DFT results

Task: estimate the revPBE+D3(BJ) result for a neutral Bi_Te center (site 4 of 4) in a sheet of Bi2InS2SbTe4 (supercell of 20 atoms) (remark: doubtful).
Answer: net spin moment of the cell 0.362 μB and largest spin moment on one atom 0.072 μB

Q: What does HSE06 give for Ge2SiN4 (space group Pm)?
A: The calculated widest gap near the Fermi level is 4.747 eV and the calculated gap between filled and empty levels is 4.747 eV.

Q: What does r2SCAN+D3(BJ) give for Cd6S5Te (space group P3m1, #156)?
A: The energy of formation is -0.7 eV/atom.

Task: estimate the PBEsol result for TaTe8V (space group P422, #89).
Answer: net moment 0.0 μB/atom

Q: What does PBE give for hexagonal GaMn3 (space group P6_3/mmc, #194) (remark: not the ground state)?
A: The volume is 12 Å³/atom.

Task: estimate the PBEsol result for O9Pb3Ti2Zr (space group P4mm, #99).
Answer: lattice constant a 3.947 Å and lattice constant c 12.65 Å

Q: What does PBEsol give for a (010)-oriented surface of C3Mo2W (space group Cm, #8) (slab thickness = 5.8 Å)?
A: The calculated band gap is 0.0 eV.

Q: What does PBE give for a (0001)-oriented surface of hcp elemental ruthenium (slab thickness = 10.7 Å)?
A: The mean distance to the nearest neighbour is 2.610 Å, the distance between the film's outermost nuclei is 8.446 Å and the shortest distance between two atoms is 2.596 Å.

Task: estimate the PBEsol result for Te substituting for As (5-fold site) in In3GaAs2Sb2 (space group Pm) (1 in 8).
Answer: lattice constant a 6.226 Å, lattice constant b 5.668 Å, lattice constant c 6.261 Å, mean distance from the doped site to its 5 nearest neighbours 3.000 Å and change in volume per atom 1.608 %

Q: What does PBE give for TiRuSi (space group Pnma)?
A: The energy of formation is -0.8 eV/atom.

Q: What does PET-OMAD-S (machine-learned potential) give for a Ga_Al center in zinc blende aluminum monophosphide (substituted fraction x = 1/16)?
A: The substitution energy is 0.4 eV.

Q: What does r2SCAN give for the (100) surface of TaNbAsP (space group Imm2) (8.4 Å film)?
A: The density of states within about 0.2 eV of the Fermi level is 0.602 states/eV per atom.